DFT results

Compound; Symmetry; Case; Functional; Remark; Result
Mn/ML-WS2 (single adatom) at 1.5% biaxial tension; -; -; HSE06//r2SCAN+rVV10; "the same calculation in r2SCAN+rVV10 missed its lab check on barriers; functionals disagree on its spin"; hopping barrier along the easiest diffusion direction 0.096 eV
one excess Sc atom in methyl-terminated silicate glass (SiCOH) having 2 methyl groups per 3 Si atoms; -; charge +2, Fermi level at mid-gap, mean over cells' lowest sites; r2SCAN+rVV10 on r2SCAN geometries; "not checked against measurements; the glass is a bond-switching model"; "solution energy with bulk scandium as the reference state 0.61 eV; solution energy relative to a free scandium atom -3.59 eV"
zircon-type hafnium silicate; -; point defect Sn_{Hf}, net spin 0 μB at charge 0 and 1 μB at charge -1; r2SCAN; "one charge is never the lowest (negative U); such values missed their lab check"; PL band width W(0 K) for hole capture by the -1 state 0.63 eV
monoclinic gallium oxide; -; (N_{O}–Mg_{Ga}) defect complex, charge +3, spin 1/2, on the O site with 3 Ga at a mean 1.91 Å and the Ga site with 6 O at a mean 2.00 Å, about C1 symmetry, nucleus: Ga with 4 O at 1.79 to 2.03 Å, 2.76 Å from the atom with the most spin; DD-PBE0 on HSE06 geometries; -; "⁶⁹Ga quadrupole coupling constant 62.6 MHz; Voronoi atomic spin population ρ 0.008 electrons"
short-circuited Mo(110)/wurtzite Al0.67Sc0.33N(0001)/Mo(110) capacitor; -; 8 cation planes thick, ordered alloy with zigzag chains of the rarer cation, bcc Mo strained to fit the film, abrupt single-domain model, with 1/3 H added for each outermost cation at its top interface, polarized away from the top interface; LDA on r2SCAN+rVV10 geometries; not checked against measurements; out-of-plane electric field E_film (negative if opposed to the polarization P) 1.6 MV/cm
wurtzite aluminum nitride; P6_3mc; point defect Si_{N}, charge +1, 2 unpaired electrons, no free-carrier scattering, 1e20 defects/cm³; PBEsol (partly with r2SCAN force constants) + T-matrix and Boltzmann transport; "the same calculation in r2SCAN missed its lab check on dopants that give free carriers; the defect's scattering is probably a little low; leaves out scattering by the defect's spin or reorientation; from a small supercell, whose images affect the defect strongly; sensitive to a small gap between the defect's levels"; "phonon thermal conductivity normal to the c-axis at 300 K 66.6 W m-1 K-1; lattice thermal conductivity along the c axis at 300 K 77.5 W m-1 K-1"
Si–N bond cleavage by F⁻ in the silicon nitride cluster model Si(NH2)2(OH)-NHSiH3 in aqueous solution; -; 2 further explicit waters, etchant at 1 mol/L, associative path; ωB97M-V/C-PCM//B3LYP-D4; "this method missed its lab check; ωB97M-V's Si-N barriers are far below those from measured etch rates"; "overall free-energy barrier ΔG‡ (25 °C, largest climb from the reactants or any earlier minimum) 69.7 kJ mol⁻¹; log10 of the Eyring rate constant per bond (s⁻¹) at 25 °C and 1 M etchant 0.6"
ligand redistribution ScH2Cl(g) + BH3(g) → ScH3(g) + BH2Cl(g); -; -; r2SCAN-D4//ωB97X-D3(BJ); not checked against measurements; ΔH_rxn at 298 K 135.1 kJ mol⁻¹